Calculated properties

[HSE] Al2InP3 in Cc, Si incorporated on the Al sublattice, position 4a, x/a = 0.0, y/b = 0.42, z/c = 1: charge-state transition level (+1/0) referenced to the VBM = 2.28 eV, charge-state transition level (+1/0) under the CBM = 0.04 eV